ordered AlSe0.5S0.5, 2D sheet, under an in-plane biaxial strain of +2% by MACE-MPA-0 (machine-learned potential) → total energy per atom referenced to zero strain 6.773 meV/atom, average in-plane stress σ2D (+ tensile, − compressive) 1.707 N/m
Cd2ZnTe3 (Imm2) by SevenNet-0+D3(BJ) (machine-learned potential) → E_f -0.4 eV per atom
SbVN2Cl2, 2D sheet, under an in-plane biaxial strain of -1.6% by DFT (LDA) → electronic DOS in a window of about ±0.2 eV centered on the Fermi energy 0.404 states/eV per atom
ordered Mg0.5Zn0.5HfO3 (R3), under biaxial strain of -2.4% in the (0001) plane by PET-OMAD-S (machine-learned potential) → total energy per atom referenced to zero strain 15.68 meV/atom, mean in-plane stress σ∥ (positive = tensile) -9.241 GPa
ScSbTe3 (P3m1) by r²SCAN+D3(BJ) (remark: doubtful) → conduction-band effective mass 1.77 m₀
ordered Ge0.25Si0.75O2 (C2) by DFT-PBEsol → volume per atom 15 Å³/atom
SiC (silicon carbide) (P63/mmc), uniaxial [11-20] strain of +1% by DFT-r2SCAN → electronic DOS in a window of about ±0.2 eV centered on the Fermi energy 0.102 states/eV per atom
BAs (boron arsenide), 2D sheet by PBE+D3(BJ) (remark: without LO-TO splitting) → highest phonon wavenumber at q = 0 (without LO–TO splitting) 826 cm⁻¹